Calculated properties

[DFT (PBEsol)] CaPtCuGa2(100) slab (#129), 4.3 Å film (remark: doubtful: the cells may differ in a second way, such as a distortion that only some of them made, so their differences needn't come from the stated change): density of states within about 0.2 eV of the Fermi level = 0.565 states/eV per atom
[DFT (r2SCAN)] VNbW2O10 (#99), neutral W interstitial, 28-atom cell: largest shift of a host atom = 0.754 Å
[DFT (r2SCAN)] Rh3BSn (I4/mcm), (100) surface, 11.4 Å film: density of states within about 0.2 eV of the Fermi level = 0.392 states/eV per atom
[rVV10] NbV3S8 (Imm2): net magnetic moment = 0.27 μB per atom
[DFT (PBEsol)] Os3Pd4 (#12): density of states within about 0.4 eV of the Fermi level = 0.985 states/eV per atom
[DFT (LDA)] MgFeBi2O6 (R3), Ca substituting for Mg, 1 in 4 (remark: doubtful: it includes the strain energy of another functional's geometry): substitution energy = 0.06 eV
[LAK] ordered Hf0.5Zr0.5SSe (#11): calculated widest gap near the Fermi level = 1.152 eV, calculated gap between filled and empty levels = 1.152 eV
[DFT (r2SCAN)] Ta2CrB2 (#127), substitutional Ti on the Cr site, 1 in 6: substitution energy = 0.03 eV